Relaxed structures from a DFT study of these cases:
- N on O's site with added F near the interface of amorphous SiO2 on amorphous InGaZnO4
- N on O's site near the interface of amorphous SiO2 on amorphous InGaZnO4

They can include metastable forms and reference structures, such as a clean host or a free molecule. Learned potentials proposed many of the starting structures, and made any amorphous part.

A periodic cell (FGa20In20NO149Si35Zn20, charge +4), relaxed in r2SCAN:
246
Lattice="11 0 0 0 11 0 0 0 26.3236" pbc="T T T"
O 6.858 4.482 0.045
Si 9.333 10 0.12
O 7.663 10.009 0.237
O 6.719 1.832 0.331
Zn 8.764 1.98 0.271
O 4.516 10.288 0.351
Zn 0.58 5.719 0.466
Ga 6.188 0.098 0.645
O 9.919 0.467 0.551
O 1.649 7.388 0.55
O 1.921 2.44 0.676
O 4.63 3.625 0.652
O 1.76 10.282 0.681
In 5.451 5.791 0.955
O 6.901 7.307 1.021
O 10.024 8.91 1.108
O 9.673 5.744 1.212
In 0.821 0.904 1.601
Ga 0.883 8.661 1.834
O 9.168 2.961 1.906
Zn 2.941 3.791 1.863
In 8.781 7.42 2.035
O 1.133 4.767 2.162
O 6.029 0.031 2.452
Zn 4.398 9.629 2.495
Ga 10.553 3.885 2.643
O 4.299 5.525 2.644
O 2.517 8.656 2.831
O 3.277 0.194 3.06
Zn 7.869 2.401 3.099
O 10.816 7.593 3.144
O 0.452 10.422 3.12
O 0.428 2.234 3.366
O 3.378 2.98 3.63
O 6.171 2.96 3.631
Zn 3.614 7.178 3.587
O 8.102 8.613 3.623
In 4.798 1.388 3.714
Ga 5.439 4.65 3.84
O 6.957 5.727 3.944
Zn 7.175 10.276 3.851
Zn 0.662 6.029 3.965
O 5.07 8.43 4.034
Ga 2.109 10.171 4.025
O 8.407 0.988 4.339
O 10.16 4.685 4.267
In 10.48 0.663 4.638
Ga 1.899 2.544 4.583
O 2.347 6.42 4.835
Zn 6.722 7.55 4.861
In 9.799 8.423 4.883
O 5.751 0.058 5.078
O 1.675 0.861 5.349
In 8.378 4.988 5.308
O 4.724 4.854 5.505
O 2.622 9.329 5.591
O 1.633 3.879 5.848
O 8.523 6.994 5.887
Zn 4.747 9.46 5.851
O 10.685 10.016 5.878
O 0.114 7.152 6.049
F 8.024 9.836 6.017
In 7.151 1.242 6.142
Ga 2.996 5.178 6.151
Ga 1.84 7.784 6.327
O 10.292 2.086 6.493
O 7.412 3.425 6.456
O 5.209 2.087 6.773
O 6.043 8.23 6.8
Zn 0.066 4.001 6.879
Ga 5.443 3.915 6.955
N 9.296 1.68 7.173
In 1.967 10.76 7.217
O 9.421 4.903 7.329
O 3.019 6.698 7.302
Ga 9.819 6.843 7.41
O 3.683 4.232 7.734
O 4.077 10.246 7.665
Ga 7.356 9.189 7.78
Zn 10.44 9.654 7.845
O 7.05 0.154 7.948
O 6.306 5.291 7.882
Zn 5.131 6.86 7.897
Ga 4.505 0.986 8
O 1.391 8.792 7.986
O 9.056 8.416 8.168
O 2.744 1.491 8.429
O 9.266 2.021 8.359
Ga 7.795 4.269 8.355
O 0.385 0.13 8.6
Ga 2.558 3.303 8.748
O 0.155 6.407 8.745
O 0.687 3.556 8.837
In 2.116 7.22 9.299
O 6.798 2.948 9.373
Ga 6.929 1.081 9.533
O 4.307 7.625 9.47
Zn 0.017 1.773 9.585
O 6.822 9.099 9.631
Ga 10.623 4.953 9.672
O 5.048 0.763 9.799
In 4.787 9.566 9.846
O 8.773 4.877 9.876
Zn 0.922 9.928 10.257
O 3.366 3.206 10.457
Zn 5.322 3.76 10.479
O 2.989 5.883 10.662
O 6.013 5.585 10.761
O 2.971 10.098 10.824
In 3.102 1.152 10.892
O 10.115 10.243 10.92
O 7.667 0.568 11.082
O 1.288 8.15 11.107
In 8.252 9.405 11.133
O 1.049 1.196 11.157
Ga 4.575 6.651 11.196
O 0.391 4.995 11.33
Ga 7.792 5.704 11.283
O 9.788 2.383 11.417
Zn 2.296 4.418 11.588
O 8.68 7.256 11.693
Ga 10.481 0.712 12.043
O 4.777 8.362 12.028
In 7.805 2.403 12.111
O 5.662 2.669 12.167
In 0.244 6.904 12.418
Zn 10.527 3.803 12.623
O 7.699 4.458 12.658
In 2.738 8.967 12.738
O 3.399 1.321 12.964
O 4.444 5.719 13.074
O 7.46 9.403 13.162
Si 4.958 1.719 13.374
O 2.248 4.357 13.534
O 2.169 6.997 13.515
O 5.88 0.457 13.601
O 10.27 5.468 13.645
Ga 5.766 8.758 13.579
O 9.826 10.907 13.561
Zn 8.506 7.718 13.661
O 10.35 8.286 13.703
O 1.304 10.091 13.688
In 5.924 4.425 13.885
O 0.069 2.465 13.967
Si 3.069 5.731 13.992
O 8.379 1.994 14.135
Zn 7.703 0.111 14.207
Si 10.821 9.759 14.207
O 6.634 7.254 14.33
In 2.266 2.448 14.415
O 4.676 2.829 14.517
O 4.213 9.172 14.514
Si 9.74 2.399 14.976
Si 9.923 5.386 15.229
O 3.505 5.655 15.54
O 8.738 6.49 15.512
O 9.458 3.882 15.559
O 6.529 5.002 15.707
Si 7.095 6.478 15.724
O 10.436 9.816 15.789
O 0.225 5.75 16.09
Si 4.211 9.711 16.081
O 10.047 1.389 16.181
O 5.584 10.547 16.246
O 2.014 2.106 16.327
O 2.934 10.636 16.364
O 8.018 10.845 16.432
Si 9.658 10.905 16.693
O 6.697 7.356 17.001
O 4.405 3.708 17.092
Si 3.662 5.125 17.09
O 4.308 8.496 17.125
Si 6.625 0.208 17.282
Si 2.571 0.948 17.286
O 6.366 1.803 17.376
Si 0.656 5.575 17.639
O 2.168 5.007 17.693
Si 5.345 7.513 17.899
Si 5.037 2.54 17.998
O 4.557 6.115 18.003
O 3.911 1.376 18.104
O 9.987 10.671 18.237
O 0.595 7.045 18.305
O 1.448 0.56 18.363
O 10.636 4.582 18.402
O 6.587 10.557 18.759
Si 0.015 0.615 19.087
O 10.294 2.051 19.068
O 5.869 8.096 19.318
O 5.44 3.163 19.436
Si 10.437 3.544 19.628
O 2.644 8.098 19.624
Si 1.174 7.422 19.756
Si 5.944 9.617 19.921
O 4.4 9.958 20.278
O 3.205 4.181 20.413
O 9.124 3.93 20.507
O 0.209 8.47 20.516
O 0.218 0.095 20.591
O 0.733 3.537 20.587
O 1.313 6.079 20.637
Si 4.771 3.933 20.679
O 5.418 5.406 20.939
Si 3.381 8.848 20.862
Si 1.806 4.615 21.073
O 6.728 9.755 21.324
Si 0.665 9.767 21.384
O 2.25 9.644 21.701
O 4.098 7.689 21.767
O 4.938 3.033 22.014
Si 8.825 3.955 22.087
Si 5.054 6.438 22.132
O 7.529 3.087 22.493
O 8.599 5.476 22.613
O 1.93 4.642 22.69
O 6.45 7.048 22.658
O 8.906 8.108 22.797
O 10.925 9.808 22.805
Si 6.803 10.417 22.817
O 6.099 0.868 22.865
O 10.16 3.458 22.867
Si 6.109 2.468 22.96
Si 7.971 6.848 23.127
O 8.397 10.675 23.07
O 4.37 5.54 23.337
Si 9.472 9.516 23.377
Si 2.94 4.987 23.883
O 6.172 9.537 24.026
Si 10.544 3.434 24.426
O 5.754 2.916 24.496
O 0.684 2.312 24.701
O 2.965 3.622 24.805
O 2.393 6.235 24.788
O 7.857 6.779 24.774
O 9.663 9.454 24.982
O 10.862 4.887 25.134
O 2.862 9.002 25.084
O 2.893 0.842 25.168
O 9.098 3.128 25.163
Si 2.169 2.313 25.368
In 6.447 8.261 25.54
Si 2.837 7.492 25.711
In 8.741 5.17 25.787
Si 3.005 10.394 25.935
Si 5.905 3.171 26.072
O 4.419 7.243 26.156

A periodic cell (FGa20In20NO149Si35Zn20, charge +4), relaxed in r2SCAN:
246
Lattice="11 0 0 0 11 0 0 0 26.3236" pbc="T T T"
Si 9.281 9.939 0.106
O 7.61 9.972 0.238
O 6.689 1.852 0.279
Zn 8.709 1.926 0.269
Zn 0.569 5.686 0.42
O 4.47 10.299 0.391
O 9.864 0.407 0.533
O 1.633 7.356 0.548
Ga 6.152 0.115 0.603
O 4.59 3.559 0.587
O 1.865 2.417 0.683
O 1.709 10.277 0.723
In 5.48 5.664 0.923
O 6.925 7.221 1.011
O 9.976 8.851 1.1
O 9.644 5.627 1.271
In 0.701 0.916 1.593
Zn 2.959 3.748 1.842
Ga 0.883 8.643 1.789
O 9.225 2.823 1.919
F 6.779 4.365 2.145
O 1.144 4.77 2.143
In 8.747 7.362 2.071
O 6.04 0.085 2.423
Zn 4.427 9.626 2.512
Ga 10.49 3.956 2.582
O 4.349 5.513 2.673
O 2.515 8.63 2.813
Zn 7.787 2.563 3.057
O 10.839 7.55 3.11
O 3.336 0.152 3.153
O 0.416 10.406 3.152
O 0.432 2.264 3.343
O 3.394 2.927 3.593
Zn 3.665 7.148 3.552
O 8.127 8.669 3.676
Zn 7.288 10.389 3.739
In 4.84 1.381 3.752
Ga 5.628 4.676 3.801
Zn 0.783 5.984 3.855
Ga 2.095 10.128 3.979
O 6.254 2.874 4.113
O 5.046 8.468 4.093
O 10.177 4.747 4.239
O 7.015 5.868 4.179
O 8.42 1.027 4.306
Ga 1.899 2.548 4.545
In 10.474 0.736 4.622
O 2.371 6.466 4.846
In 9.917 8.406 4.82
Zn 6.748 7.652 4.918
O 5.904 0.041 5.09
O 1.596 0.895 5.374
In 8.487 5.111 5.408
O 4.776 4.876 5.465
O 2.502 9.378 5.599
O 1.675 3.921 5.783
Zn 4.801 9.53 5.827
O 10.203 10.131 5.909
O 8.626 7.135 5.987
In 7.181 1.42 6.06
Ga 3.056 5.2 6.101
O 0.183 7.277 6.123
Ga 1.912 7.809 6.36
O 10.304 2.2 6.459
O 7.495 3.545 6.567
O 6.162 8.319 6.831
O 5.332 2.134 6.894
Ga 5.486 3.991 6.936
Zn 0.146 4.061 6.861
N 9.315 1.795 7.143
In 2.013 10.825 7.222
O 3.102 6.739 7.307
O 9.537 5 7.38
Ga 9.903 6.963 7.474
O 4.094 10.302 7.523
O 3.705 4.257 7.684
O 7.266 0.086 7.833
Zn 10.392 9.847 7.839
Zn 5.174 6.915 7.918
Ga 4.547 0.978 8.008
O 6.312 5.324 7.968
Ga 7.362 9.164 7.972
O 1.443 8.886 8.102
O 9.311 2.094 8.341
O 9.101 8.525 8.264
Ga 7.829 4.295 8.395
O 2.816 1.517 8.48
O 0.426 0.254 8.574
Ga 2.634 3.342 8.755
O 0.768 3.625 8.817
O 0.208 6.512 8.819
In 2.209 7.224 9.322
Ga 7.036 1.025 9.436
O 6.92 2.92 9.472
O 4.372 7.665 9.509
Zn 0.076 1.861 9.604
Ga 10.674 4.999 9.645
O 5.162 0.68 9.758
O 6.873 9.081 9.764
O 8.823 4.913 9.886
In 4.862 9.55 10.094
Zn 1.02 9.821 10.109
O 3.473 3.227 10.447
Zn 5.4 3.759 10.508
O 3.069 5.863 10.66
O 6.074 5.597 10.796
In 3.155 1.188 10.888
O 2.971 10.146 10.851
O 10.3 10.266 10.891
O 7.789 0.519 10.987
O 1.372 8.132 11.149
In 8.436 9.41 11.135
O 1.144 1.475 11.248
O 9.826 2.394 11.344
O 0.431 5 11.317
Ga 7.852 5.722 11.307
Ga 4.628 6.635 11.274
Zn 2.326 4.401 11.574
O 8.795 7.244 11.715
In 7.839 2.397 11.947
Ga 10.6 0.752 12.003
O 5.708 2.484 12.117
O 4.801 8.404 12.059
In 0.25 6.898 12.41
Zn 10.506 3.824 12.574
O 7.733 4.414 12.624
In 2.721 8.941 12.79
O 3.442 1.319 12.991
O 4.501 5.643 13.084
O 7.578 9.426 13.096
Si 5.034 1.579 13.369
O 5.816 0.173 13.498
O 2.323 4.257 13.518
O 2.199 6.919 13.487
O 9.873 10.951 13.496
O 10.274 5.468 13.635
Ga 5.783 9.031 13.586
Zn 8.527 7.76 13.684
O 10.404 8.325 13.685
O 1.335 10.168 13.708
O 10.976 2.484 13.945
In 6.006 4.308 13.908
Si 3.104 5.659 13.979
Zn 7.769 0.105 14.117
O 8.302 1.984 14.053
Si 10.841 9.806 14.188
In 2.112 2.308 14.312
O 6.609 7.478 14.379
O 4.142 9.157 14.526
O 5.02 2.622 14.579
Si 9.632 2.414 14.935
Si 9.864 5.392 15.205
O 8.701 6.534 15.445
O 9.323 3.9 15.492
O 3.478 5.626 15.535
O 6.473 5.118 15.662
Si 7.045 6.589 15.691
O 10.408 9.869 15.756
O 0.15 5.698 16.103
Si 4.148 9.663 16.099
O 9.941 1.421 16.153
O 2.021 2.059 16.248
O 5.516 10.521 16.237
O 2.866 10.57 16.416
O 7.968 10.811 16.408
Si 9.601 10.924 16.676
O 4.385 3.662 17.028
O 6.685 7.362 17.045
Si 3.629 5.073 17.069
O 4.27 8.441 17.131
Si 6.576 0.154 17.276
Si 2.534 0.93 17.268
O 6.339 1.75 17.404
Si 0.624 5.531 17.642
O 2.13 4.941 17.665
Si 5.305 7.458 17.907
Si 5.003 2.515 17.972
O 4.525 6.055 17.992
O 3.867 1.362 18.09
O 9.945 10.683 18.214
O 1.388 0.616 18.341
O 0.606 7.014 18.285
O 10.593 4.568 18.431
O 6.548 10.469 18.739
Si 10.966 0.621 19.083
O 10.222 2.044 19.088
O 5.8 8.017 19.341
O 5.382 3.193 19.389
Si 10.38 3.532 19.658
Si 1.151 7.398 19.748
O 2.639 8.039 19.65
Si 5.918 9.538 19.921
O 4.388 9.914 20.307
O 3.156 4.223 20.405
O 9.061 3.903 20.535
O 0.186 8.471 20.471
O 0.197 0.083 20.576
O 0.685 3.516 20.606
O 1.226 6.064 20.649
Si 4.721 3.938 20.651
Si 3.364 8.805 20.887
O 5.403 5.387 20.962
Si 1.75 4.609 21.081
O 6.735 9.614 21.308
Si 0.638 9.75 21.365
O 2.22 9.613 21.698
O 4.077 7.656 21.812
O 4.866 2.98 21.943
Si 8.747 3.911 22.116
Si 5.031 6.398 22.171
O 7.44 3.055 22.526
O 8.546 5.434 22.642
O 6.055 0.775 22.655
O 1.873 4.635 22.698
O 6.41 6.995 22.759
O 8.88 8.077 22.753
O 10.893 9.779 22.785
Si 6.779 10.342 22.773
Si 6.015 2.36 22.878
O 10.084 3.402 22.886
O 8.364 10.637 23.042
Si 7.962 6.823 23.156
O 4.33 5.475 23.342
Si 9.44 9.48 23.354
Si 2.892 4.958 23.888
O 6.153 9.53 24.037
O 5.548 2.615 24.421
Si 10.488 3.411 24.44
O 0.625 2.285 24.714
O 2.893 3.596 24.808
O 2.376 6.216 24.8
O 7.941 6.825 24.804
O 9.62 9.418 24.962
O 10.804 4.875 25.129
O 2.841 8.985 25.127
O 2.829 0.812 25.183
O 9.06 3.107 25.201
Si 2.111 2.286 25.377
In 6.432 8.208 25.536
Si 2.844 7.464 25.728
In 8.655 5.131 25.824
Si 5.809 3.121 25.919
O 6.66 4.519 25.853
Si 2.96 10.381 25.97
O 4.421 7.21 26.175

A periodic cell (FGa20In20NO149Si35Zn20, charge +3, net moment 1 μB), relaxed in r2SCAN:
246
Lattice="11 0 0 0 11 0 0 0 26.3236" pbc="T T T"
O 6.825 4.512 0.069
Si 9.29 10.013 0.119
O 7.62 10.042 0.225
O 6.676 1.867 0.324
Zn 8.723 2.006 0.259
O 4.477 10.323 0.301
Zn 0.561 5.754 0.434
O 9.874 0.489 0.53
O 1.628 7.42 0.541
Ga 6.133 0.13 0.608
O 4.583 3.672 0.642
O 1.885 2.43 0.669
O 1.733 10.306 0.692
In 5.414 5.825 0.97
O 6.859 7.352 1.044
O 9.988 8.948 1.125
O 9.661 5.819 1.175
In 0.75 0.92 1.597
Ga 0.898 8.695 1.827
O 9.195 3.028 1.852
Zn 2.933 3.767 1.873
O 1.165 4.799 2.104
In 8.748 7.445 2.051
O 5.975 0.024 2.409
Ga 10.592 3.92 2.616
Zn 4.406 9.655 2.553
O 4.327 5.585 2.69
O 2.551 8.695 2.819
Zn 7.883 2.542 3.065
O 10.868 7.606 3.113
O 0.424 10.439 3.142
O 3.323 0.209 3.157
O 0.446 2.278 3.319
O 3.381 2.975 3.64
O 6.161 3.03 3.556
Zn 3.608 7.217 3.649
O 8.123 8.703 3.63
Zn 7.285 10.408 3.709
In 4.849 1.42 3.77
Ga 5.51 4.736 3.862
O 7.047 5.786 3.908
Zn 0.747 6.039 3.931
Ga 2.085 10.21 4.036
O 5.074 8.45 4.119
O 8.388 1.059 4.219
O 10.191 4.805 4.176
In 10.455 0.776 4.644
Ga 1.898 2.549 4.598
Zn 6.791 7.59 4.849
In 9.905 8.435 4.82
O 2.36 6.436 4.877
O 5.94 0.078 5.046
O 1.604 0.863 5.347
In 8.478 5.087 5.331
O 4.798 4.932 5.526
O 2.391 9.345 5.603
O 1.641 3.913 5.813
O 8.571 7.116 5.84
Zn 4.877 9.484 5.827
O 9.996 10.188 5.868
In 7.255 1.365 6.132
O 0.155 7.318 6.127
O 10.173 2.306 6.189
Ga 3.027 5.177 6.154
O 7.412 3.545 6.363
Ga 1.884 7.815 6.486
O 5.312 2.093 6.799
O 6.152 8.191 6.833
Zn 0.062 3.948 6.901
Ga 5.496 3.93 6.957
N 9.294 1.801 7.092
O 9.483 5.066 7.3
O 3.093 6.684 7.339
In 2.066 10.787 7.26
O 4.111 10.234 7.426
Ga 9.884 6.962 7.465
O 3.712 4.199 7.678
O 6.842 0.029 7.791
Zn 10.085 10.167 7.815
Ga 4.766 0.82 7.989
Zn 5.248 6.786 7.986
Ga 7.288 9.119 7.965
O 6.359 5.142 8.078
O 9.329 2.512 8.208
O 9.061 8.528 8.15
O 1.597 8.828 8.188
Ga 7.965 4.095 8.354
O 0.482 0.234 8.538
O 2.967 1.418 8.458
Ga 2.657 3.22 8.723
O 0.807 3.579 8.79
O 0.212 6.483 8.805
F 8.899 0.131 9.145
In 2.266 7.138 9.368
Zn 10.926 1.818 9.543
O 6.984 2.756 9.549
O 4.452 7.592 9.545
Ga 7.134 0.806 9.58
Ga 10.729 4.958 9.643
O 5.188 0.572 9.826
O 6.915 9.116 9.783
O 8.877 4.82 9.885
Zn 1.028 9.707 10.015
In 4.888 9.468 10.215
O 3.511 3.166 10.414
Zn 5.422 3.713 10.435
O 3.126 5.791 10.7
In 3.156 1.113 10.82
O 6.106 5.546 10.81
O 2.97 10.068 10.882
O 10.441 10.144 11.013
In 8.544 9.364 11.084
O 1.162 1.485 11.176
O 1.402 8.046 11.155
O 7.684 0.478 11.323
O 9.856 2.336 11.306
O 0.489 4.946 11.309
Ga 7.897 5.699 11.262
Ga 4.666 6.564 11.338
Zn 2.373 4.305 11.573
O 8.87 7.199 11.674
In 7.861 2.529 11.811
Ga 10.687 0.718 12
O 4.795 8.336 12.118
O 5.723 2.55 12.195
In 0.254 6.851 12.404
Zn 10.577 3.756 12.551
O 7.777 4.457 12.641
In 2.701 8.906 12.806
O 3.429 1.306 12.938
O 7.55 9.313 12.99
O 4.532 5.612 13.13
O 5.758 0.119 13.446
Si 5.012 1.549 13.359
Zn 7.786 0.17 13.524
O 2.349 4.229 13.533
O 2.209 6.887 13.511
O 9.885 10.931 13.478
O 10.315 5.402 13.619
Ga 5.781 9.024 13.624
Zn 8.516 7.723 13.669
O 10.393 8.282 13.677
O 1.325 10.127 13.747
O 0.011 2.415 13.921
In 6.021 4.212 13.901
O 8.314 1.998 13.964
Si 3.121 5.635 13.998
Si 10.817 9.764 14.186
In 2.162 2.28 14.323
O 6.622 7.51 14.465
O 4.949 2.553 14.61
O 4.134 9.159 14.562
Si 9.633 2.347 14.884
Si 9.88 5.33 15.178
O 8.707 6.46 15.422
O 9.362 3.835 15.475
O 6.457 5.086 15.64
O 3.475 5.623 15.564
Si 7.059 6.544 15.713
O 10.357 9.807 15.744
O 9.921 1.362 16.113
O 0.161 5.668 16.084
Si 4.167 9.678 16.127
O 2.037 2.038 16.261
O 5.496 10.589 16.251
O 2.859 10.536 16.496
O 7.967 10.752 16.578
Si 9.58 10.877 16.675
O 4.395 3.691 17.088
Si 3.637 5.101 17.102
O 6.744 7.26 17.118
O 4.359 8.456 17.15
Si 6.574 0.187 17.297
Si 2.558 0.931 17.299
O 6.368 1.794 17.417
Si 0.615 5.524 17.624
O 2.135 4.979 17.701
Si 5.358 7.458 17.945
Si 5.027 2.525 17.994
O 4.521 6.083 18.04
O 3.901 1.366 18.1
O 10.049 10.649 18.19
O 0.53 7.001 18.285
O 1.441 0.692 18.424
O 10.601 4.534 18.4
O 6.457 10.546 18.784
Si 10.984 0.624 19.083
O 10.189 2.024 19.105
O 5.392 3.157 19.444
O 5.823 8.06 19.383
Si 10.378 3.521 19.636
O 2.563 8.065 19.619
Si 1.091 7.391 19.737
Si 5.86 9.598 19.944
O 4.313 9.921 20.306
O 3.148 4.181 20.425
O 9.072 3.954 20.508
O 0.125 8.441 20.497
O 0.167 0.071 20.581
O 0.677 3.506 20.597
O 1.223 6.053 20.632
Si 4.714 3.921 20.678
O 5.372 5.388 20.949
Si 3.295 8.805 20.864
Si 1.74 4.6 21.073
O 6.647 9.774 21.346
Si 0.586 9.736 21.367
O 2.163 9.59 21.71
O 4.005 7.645 21.773
O 4.875 3.025 22.02
Si 8.765 3.969 22.084
Si 4.991 6.42 22.133
O 7.472 3.092 22.482
O 8.528 5.483 22.623
O 1.867 4.649 22.693
O 6.376 7.055 22.657
O 8.828 8.112 22.804
O 10.848 9.793 22.79
Si 6.736 10.429 22.835
O 6.042 0.884 22.913
O 10.104 3.472 22.859
Si 6.054 2.485 22.969
Si 7.893 6.854 23.134
O 8.331 10.679 23.091
O 4.32 5.522 23.344
Si 9.404 9.515 23.382
Si 2.883 4.989 23.883
O 6.103 9.542 24.035
Si 10.487 3.455 24.417
O 5.713 2.966 24.499
O 0.616 2.326 24.705
O 2.904 3.625 24.802
O 2.35 6.245 24.789
O 7.78 6.787 24.779
O 9.619 9.449 24.986
O 2.821 0.848 25.136
O 9.036 3.159 25.148
O 10.817 4.906 25.118
O 2.813 9.02 25.071
Si 2.107 2.318 25.362
In 6.395 8.284 25.556
Si 2.807 7.512 25.698
In 8.704 5.198 25.791
Si 2.962 10.413 25.919
Si 5.865 3.212 26.076
O 4.388 7.261 26.137

A periodic cell (FGa20In20NO149Si35Zn20, charge -2), relaxed in r2SCAN:
246
Lattice="11 0 0 0 11 0 0 0 26.3236" pbc="T T T"
Si 9.316 10.026 0.006
O 7.617 10.059 0.09
O 4.712 10.163 0.103
O 5.457 1.819 0.316
O 4.351 4.21 0.341
O 6.795 4.326 0.351
Zn 9.442 2.037 0.599
Zn 0.424 5.796 0.566
O 1.532 7.468 0.567
O 2.15 2.47 0.68
Ga 6.257 0.267 0.761
O 2.087 10.356 0.864
In 5.442 5.895 1.045
O 9.541 6.066 1.031
O 6.711 7.521 1.179
O 9.966 9.109 1.205
F 7.763 1.301 1.425
Zn 3.038 3.95 1.919
Ga 0.946 8.793 1.905
O 9.323 3.332 2.008
In 8.687 7.614 1.986
In 1.988 1.023 2.202
O 1.178 4.827 2.184
O 6.011 10.717 2.498
Zn 4.597 9.384 2.688
O 4.399 5.439 2.791
Ga 10.853 3.698 2.898
O 2.728 8.475 2.879
Zn 7.961 2.495 3.097
O 10.951 7.561 3.113
O 6.095 2.906 3.199
O 0.735 10.28 3.186
O 0.527 2.051 3.308
O 3.201 2.588 3.394
O 3.517 10.972 3.365
O 8.183 8.619 3.724
Zn 3.728 7.026 3.816
Zn 7.476 10.395 3.783
Ga 5.677 4.554 3.872
O 7.119 5.704 3.934
Zn 0.869 6.034 3.899
In 5.1 1.244 3.988
O 8.595 0.969 4.17
Ga 2.259 9.882 4.181
O 5.169 8.267 4.297
O 10.469 4.626 4.496
In 10.662 0.709 4.677
In 9.987 8.298 4.845
Zn 6.885 7.464 4.934
O 2.451 6.196 4.979
Ga 2.611 2.233 5.138
O 6.264 10.952 5.257
O 1.743 0.608 5.416
In 8.512 4.987 5.403
O 4.844 4.65 5.515
O 7.334 3.297 5.673
O 2.625 9.071 5.745
O 10.313 10.019 5.844
O 4.268 1.846 5.885
O 8.659 7.008 5.89
Zn 5.128 9.399 5.956
O 1.945 3.595 6.235
O 0.222 7.152 6.153
In 7.928 1.304 6.285
O 10.152 2.016 6.275
Ga 3.206 5.018 6.308
Zn 10.973 3.783 6.354
Ga 1.931 7.588 6.579
Ga 5.76 3.654 6.822
O 6.28 8.019 6.948
O 9.568 4.879 7.331
In 2.082 10.571 7.283
O 2.978 6.392 7.489
Ga 10 6.768 7.536
O 4.312 10.201 7.54
O 6.188 1.985 7.607
Ga 4.636 1.024 7.679
O 6.682 5.039 7.771
Zn 9.881 10.153 7.768
O 4.071 3.979 7.938
Ga 7.499 9.02 7.909
N 7.983 10.841 7.874
O 2.876 1.311 8.289
Zn 10.487 1.795 8.275
O 9.22 8.281 8.308
O 1.703 8.699 8.251
O 0.408 0.113 8.45
O 8.666 2.342 8.537
Ga 2.516 3.088 8.505
Zn 5.829 6.718 8.472
O 0.691 3.373 8.735
Ga 7.996 4.051 8.678
O 0.346 6.322 8.859
Ga 7.2 1.135 9.216
In 2.334 6.979 9.444
O 4.399 7.618 9.519
Ga 10.816 4.764 9.626
O 5.23 0.652 9.657
O 6.839 8.857 9.663
In 4.815 9.603 9.709
O 6.71 3.234 9.908
Zn 4.971 4.084 9.882
Zn 1.012 9.639 9.943
O 8.992 4.949 9.973
O 3.254 3.054 10.303
O 6.279 6.024 10.52
O 3.469 5.58 10.635
O 2.927 10.114 10.745
In 8.472 9.399 10.823
O 10.373 10.247 10.772
In 3.259 1.116 10.927
O 7.814 0.584 10.96
O 1.448 8.02 11.148
O 0.576 4.957 11.319
Ga 7.953 5.825 11.27
O 9.799 2.502 11.37
Ga 4.78 6.705 11.368
Zn 2.403 4.249 11.562
Ga 10.591 0.858 11.685
In 7.734 2.66 11.678
O 9.016 7.274 11.674
O 1.31 1.534 11.881
O 4.762 8.442 12.105
O 5.73 2.487 12.357
In 0.208 6.867 12.357
Zn 10.583 3.796 12.57
O 7.664 4.603 12.615
In 2.724 8.935 12.741
O 7.575 9.361 12.739
O 3.63 1.083 13.048
O 4.596 5.66 13.124
Zn 7.917 0.225 13.226
O 9.961 0.029 13.29
O 2.216 6.832 13.427
Si 5.14 1.495 13.534
O 2.462 4.125 13.497
Ga 5.794 9.164 13.533
O 5.956 0.083 13.599
O 10.254 5.461 13.622
Zn 8.556 7.893 13.583
O 10.454 8.372 13.669
O 1.393 10.181 13.789
In 1.871 1.915 13.93
O 8.212 2.04 13.907
In 6.014 4.158 13.905
Si 3.134 5.578 13.922
O 10.856 2.636 14.113
Si 10.836 9.891 14.087
O 6.704 7.784 14.493
O 4.1 9.193 14.535
O 5.157 2.468 14.802
Si 9.433 2.472 14.892
Si 9.765 5.369 15.156
O 8.694 6.586 15.429
O 9.051 3.956 15.461
O 6.362 5.286 15.538
O 3.42 5.642 15.521
O 10.298 10.007 15.63
Si 7.042 6.698 15.662
O 2.093 1.916 15.922
O 0.058 5.54 16.102
Si 4.079 9.663 16.095
O 9.658 1.502 16.169
O 5.361 10.627 16.28
O 2.741 10.435 16.556
O 7.87 10.689 16.604
Si 9.465 10.965 16.623
Si 3.61 5.108 17.035
Si 2.469 0.948 17.121
O 4.411 3.728 17.063
O 6.718 7.32 17.123
O 4.307 8.438 17.114
Si 6.482 0.174 17.284
O 6.325 1.781 17.431
Si 0.576 5.411 17.61
O 2.115 4.92 17.664
Si 4.955 2.506 17.936
Si 5.311 7.466 17.918
O 3.785 1.394 17.976
O 4.469 6.094 18.005
O 9.989 10.687 18.122
O 1.295 0.916 18.238
O 0.476 6.904 18.246
O 10.612 4.421 18.458
O 6.337 10.547 18.776
Si 10.936 0.633 19.028
O 10.067 1.973 19.286
O 5.291 3.053 19.43
O 5.743 8.065 19.376
O 2.494 8.03 19.568
Si 10.344 3.483 19.747
Si 1.049 7.302 19.688
Si 5.769 9.604 19.947
O 4.212 9.881 20.326
O 0.049 8.318 20.45
O 0.256 10.942 20.447
O 3.098 4.014 20.535
O 9.103 4.035 20.643
O 1.237 5.959 20.555
O 0.648 3.432 20.694
Si 4.682 3.795 20.708
Si 3.225 8.72 20.847
O 5.293 5.288 20.896
Si 1.712 4.54 21.142
Si 0.507 9.617 21.32
O 6.577 9.867 21.313
O 3.953 7.545 21.698
O 2.069 9.433 21.722
O 4.952 2.912 22.03
Si 4.947 6.331 22.088
Si 8.775 3.892 22.225
O 7.544 2.879 22.437
O 6.356 6.94 22.515
O 1.796 4.745 22.737
O 10.7 9.693 22.691
O 8.768 7.903 22.846
O 8.392 5.309 22.909
Si 6.663 10.352 22.88
O 10.12 3.415 22.983
O 6.04 0.834 23.134
Si 6.109 2.442 23.057
O 8.262 10.495 23.16
O 4.277 5.472 23.305
Si 7.743 6.74 23.285
Si 9.328 9.315 23.419
Si 2.866 4.952 23.929
O 5.986 9.295 23.864
O 5.88 3.19 24.479
Si 10.5 3.434 24.561
O 2.949 3.484 24.633
O 0.66 2.333 24.814
O 2.375 6.188 24.875
O 7.484 6.711 24.894
O 9.597 9.137 24.99
O 2.868 0.774 25.11
O 2.763 8.989 25.085
O 10.811 4.899 25.206
O 9.077 3.089 25.317
Si 2.181 2.247 25.393
In 6.157 8.505 25.714
Si 2.749 7.5 25.774
In 8.563 5.087 25.878
Si 3.13 10.363 25.924
Si 5.608 3.305 26.094
O 10.045 0.422 26.317
O 4.302 7.305 26.263
